Calculated properties

Q: What does RPBE//rev-vdW-DF2 give for the reaction H2O* → OH* + H* on Rh(100)?
A: The intrinsic activation energy of the surface step, from the adsorbed reactant is 0.86 eV and the transition-state level on the energy profile, with the gas-phase reactant as zero is 0.75 eV.

Task: estimate the RPBE//rev-vdW-DF2 result for decomposition of adsorbed Ir(CH2CHCH)(CO)3 to adsorbed Ir(CO)3 and adsorbed CH2CHCH on the Ir(211) surface.
Answer: intrinsic activation energy of the surface step, from the adsorbed reactant 0.22 eV